{"compound": "amorphous In-Zn oxide (In:Zn = 5:1)", "system": "In atom (bonded to 6 O at 2.14 to 2.31 Å), defect-free, quenched sample 2", "method": "LAK on r²SCAN geometries", "remark": "such values missed their lab check, which had only other elements; a learned potential made the glass; the sign means little, as η is near 1", "¹¹⁵In NMR quadrupolar coupling parameter C_Q [MHz]": -176}
{"compound": "reaction CH3(g) + e⁻ → CH2⁺(g) + H⁻(g) + e⁻", "method": "CCSD(T)//ωB97X-D3(BJ)", "remark": "not checked against measurements", "reaction threshold energy from thermochemistry at 0 K [eV]": 14.32}
{"compound": "gaseous SbO2F⁺", "system": "doublet, cation of: fluorodioxoantimony", "method": "ωB97X-D3(BJ)", "maximum Hirshfeld spin population ρs(O)": 0.98, "F Hirshfeld spin population": 0.01}
{"compound": "reaction Ni(acac)2* → Ni(CH3C(O)CC(CH3)O)(acac)* + H* on Al/Ni-terminated NiAl(110) precovered with 12.2 Al per nm²", "system": "1.64 nm² cell, acac: acetylacetonate", "method": "harmonic transition-state theory on rev-vdW-DF2", "remark": "this method missed its lab check on clean surfaces' barriers; an adsorbed state may be short-lived; may be too fast, as any rise to the separated fragments isn't counted", "base-10 logarithm of the forward reaction rate constant in s⁻¹ at 200 °C": 0.9, "base-10 logarithm of the forward reaction rate constant in s⁻¹ at 300 °C": 3.1, "base-10 logarithm of the forward reaction rate constant in s⁻¹ at 400 °C": 4.6}
{"compound": "α-cristobalite SiO2(101) with 4.9 single silanols per nm²", "system": "Si atom (in C3H9OSi; bonded to O and 2 C, and to O of the surface) of the adsorbed product of the step O-SiMe3* + H2O2 → O-SiMe2(OMe)* + H2O (earlier: SiMe3(NMe2) binds at O-H and loses NMe2 as HNMe2), coverage 0.61 per nm²", "method": "PBEsol ΔSCF on r²SCAN+rVV10 geometries", "remark": "its lab check passed, but had no case like this; the product may have lower forms", "binding energy Eb of the silicon 2p3/2 level with respect to the vacuum level of the surface without adsorbates (calibrated to one measured line) [eV]": 107.22, "EB(Si 2p3/2) − EB(substrate Si 2p3/2) [eV]": -1.18}
{"compound": "Al2SiO5/GaN(0001)", "system": "N atom (bonded to 4 Ga at 1.93 to 1.95 Å; 1.6 Å into the GaN from the interface at the Ga face (0001) of GaN) in a stack", "method": "PBEsol ΔSCF on HSE06 geometries", "remark": "atoms' shifts narrowly missed their lab check; one small model of the interface", "nitrogen 1s binding energy minus its average over the interior of the GaN [eV]": 0.12, "N 1s XPS shift (initial-state part, referenced to the average peak position inside the GaN) [eV]": -0.03, "core-hole screening contribution to the N 1s shift with respect to the average line in the interior of the GaN [eV]": 0.15}
{"compound": "tetragonal (P42/nmc) Hf0.5Zr0.5O2 with La on 6.25% of the cation sites and compensating vacancies on 1.56% of the O sites", "system": "clamped to the polar phase's (111) plane at +2% biaxial strain, in its own lowest orientation, one quasi-random Hf15Zr15La2O63 cell", "method": "r²SCAN+rVV10", "remark": "the tetragonal cell is distorted, and is tetragonal only on average", "volume per cation site [Å^3]": 34.63, "mean in-plane stress (tensile positive) [GPa]": 2.5}
{"compound": "transition state of the gas-phase reaction Al(CH3CH(CH3)O)(CH3)2 + Si(OCH3)(OSiH3)3 → Al(OSi(OSiH3)3)(CH3CH(CH3)O)(CH3) + C2H6", "system": "singlet path; second reactant: a molecular model of a methoxy group; surface modeled: silica", "method": "ωB97X-D3(BJ)", "magnitude of the imaginary wavenumber [cm⁻¹]": 682, "Al···C separation in the additional bonding contact between the reactants [Å]": 2.74, "Al-C MBO (additional reactant–reactant bond)": 0.19, "sum of Hirshfeld atomic charges Σq over the fragment from reactant 1 [e]": -0.05}
{"compound": "InGaZnO4 (R3m) containing 3.1×10²¹ cm⁻³ of Nb_In defects (25% of In sites)", "system": "crystal with Ga and Zn in separate layers, periodic array of neutral dopants, at the undoped r2SCAN lattice, site symmetry 3m, no spin-orbit coupling", "method": "TASK on r²SCAN geometries", "remark": "not checked against measurements; another form is close in energy, and other methods may prefer it; dopant states pin the Fermi level, so the carrier count is an estimate", "ΔE_VBM (doped minus undoped, host cores aligned) [eV]": -0.012, "retained spectral weight at the valence band maximum (VBM) [%]": 98, "Nb character of the VBM [%]": 0.1, "minority-spin VBM minus majority-spin VBM [eV]": 0.002, "host-core-aligned shift of the conduction band minimum (CBM) with doping [eV]": 0.164, "band-unfolding weight of the CBM state [%]": 79}
{"compound": "4L WS2 (AbA-CaC-BcB-CbC)", "system": "registry given bottom first, anions in caps", "method": "HSE06 on r²SCAN+rVV10 geometries", "remark": "not checked against measurements", "site-averaged electrostatic potential difference φ_2 − φ_1 (layers indexed bottom to top) [mV]": 54.4, "site-averaged electrostatic potential difference φ_3 − φ_2 (layers indexed bottom to top) [mV]": 48.9, "site-averaged electrostatic potential difference φ_4 − φ_3 (layers indexed bottom to top) [mV]": -6.1}
{"compound": "bare amorphous InGaZnO4 substrate", "system": "C atom (bonded to 2 H, C and Al, and to Zn of the surface) of intact adsorbed AlEt3, θ = 0.86 nm⁻²", "method": "r²SCAN ΔSCF on r²SCAN+rVV10 geometries", "remark": "its lab check passed, but had no case like this; one small patch, and a learned potential made the glass; at best metastable, as a reacted form is lower", "binding energy Eb of the carbon 1s level with respect to the vacuum level of the surface without adsorbates (calibrated to one measured line) [eV]": 290.18}
{"compound": "near-interfacial V_Si center in a HfO2-on-Si(001) stack", "system": "in Si, d = 3.1 Å from interface 1 (top Si(001) face/HfO2), site CN = 4 (Si)", "method": "HSE", "remark": "one site in one model; includes a wider rearrangement of the stack; the carrier is trapped on other atoms nearby; this method missed its lab check; includes rebonding", "vertical charge transition level above the Si VBM (charge 0 → +1) [eV]": 0.44, "reorganization energy in the final charge state, q = 0 → +1 [eV]": 0.33, "ΔQ = (Σ mi ΔR_i²)^½ between charge states +1 and 0 [amu^½ Å]": 8.6}
{"compound": "beta-Si3N4", "space_group": "P6_3/m", "system": "Ti_{Si}–V_{N} center, charge 0, spin 1/2, on the N site with 3 Si at a mean 1.73 Å, about Cs symmetry, nucleus: Si with 4 N at 1.70 to 1.75 Å, 2.96 Å from the atom with the most spin, mean of 2 alike", "method": "PBEsol on HSE06 geometries", "net spin within the atom's Voronoi cell [electrons]": 0.004}
{"compound": "C2H2 adsorbed on Hf/N-terminated HfN(100)", "method": "rev-vdW-DF2", "remark": "the program warned about an electronic state", "shortest interfacial C–Hf bond, adsorbate C to surface Hf [Å]": 2.28, "d_C–H of the adsorbed species [Å]": 1.11, "d_C–C of the adsorbed species [Å]": 1.37}
{"compound": "AlSb", "system": "C_{Sb}, defects of charge -1, ignoring scattering from mobile carriers", "method": "PBEsol (partly with r²SCAN force constants) + T-matrix and Boltzmann transport", "remark": "the same calculation in r2SCAN missed its lab check on dopants that give free carriers; the defect's scattering is probably a little low", "lattice thermal conductivity at room temperature for a defect concentration of 1 × 10¹⁷ cm⁻³ [W m-1 K-1]": 40.7, "300 K lattice thermal conductivity at a defect density of 1E18 cm-3 [W m-1 K-1]": 40.0, "κph (T = 300 K, n_def = 1 × 10¹⁹ cm⁻³) [W m-1 K-1]": 35.3, "κ_latt(300 K) at a defect concentration of 1×10²⁰ cm⁻³ [W m-1 K-1]": 20.8, "κ_lat(300 K) at a defect concentration of 1×10²¹ cm⁻³ [W m-1 K-1]": 8.07}
{"compound": "the fourth transition state in the aqueous cleavage of the Si-N bond of Si(NHSiH3)F2-NHSiH3 (a cluster model of silicon nitride) by HF2⁻", "system": "3 further explicit waters, etchant at 1 mol/L, associative path; at this point: Si-N breaks", "method": "ωB97M-V/SMD//B3LYP-D4", "Si(central)–N(leaving) Wiberg index": 0.07, "IAO charge on the central Si atom [e]": 1.98, "IAO atomic charge on the departing N atom [e]": -1.00}